DFT results

Ge2ScBiSb2Te8 [R3m]
functional: PBEsol
remark: doubtful: it includes the strain energy of another functional's geometry
energy of mixing from GeBiSbTe4 and GeScSbTe4 in the R3m structure: 6.712 meV/atom